Simulation summary

decomposition step of surface-bound cyclic CH₂CH₂CH₂CH₂CH₂CH to cyclic CH₂CH₂CH₂CH₂CHCH plus adsorbed H on Rh(100) by optB88-vdW//rev-vdW-DF2 (remark: the same calculation in rev-vdW-DF2 missed its lab check) => forward activation barrier from the adsorbed reactant 0.38 eV
cyclo[CH₂CH₂CH₂CH₂CH₂]* -> cyclo[CH₂CH₂CH₂CH₂CH]* + H* on Al-terminated NiAl(100) by rev-vdW-DF2 (remark: this method missed its lab check) => forward activation barrier from the adsorbed reactant 0.81 eV, apparent activation energy relative to the gas-phase reactant 0.41 eV